When ordered GaSe0.5S0.5 (P-6m2) (-0.5% biaxial strain in the (0001) plane) is calculated with HSE06@PBE, the calculated E_g^dir is 1.959 eV. When AgInAsCl (I2_12_12_1) (-1.5% biaxial strain in the (001) plane) is calculated with DFT (PBEsol), the calculated band gap E_g is 0.00 eV. We ran DFT (PBEsol) on ordered In0.625Ga0.375S (C2) (remark: doubtful) and found that its electron band mass is 0.31 m_0. We ran DFT (r2SCAN) on Cd3SnSe2Te2 (Pmmm) and found that its V/N is 26.6 Å³/atom. When MnFeNi (Cm) is calculated with DFT (PBEsol), the calculated band gap E_g is 0.00 eV. We ran DFT (r2SCAN) on WGe2 (P6_222) and found that its ρ is 12.09 g/cc, its avg. NN distance r_NN is 2.649 Å, its a-axis lattice constant is 4.809 Å, its c-axis length is 6.772 Å and its Ge-site bond length averaged over the 10 nearest neighbours is 2.725 Å. In the lab, WGe2 (MoSi2 type, I4/mmm) shows a density of 12.1 g/cm³ (X-ray density, Ge-rich limit of homogeneity range, X-ray powder diffraction). When InGa2AlSe4 (P3m1) (+2% biaxial strain in the (0001) plane) is calculated with DFT (LDA) (remark: doubtful: the gap is so narrow that the bands may be inverted), the electron band mass is 0.07 m_0. When NiAs-type TiS is calculated with DFT (PBE), the minimum optical phonon frequency ω_min at the Γ point (imaginary modes negative) is 240.7 cm^-1.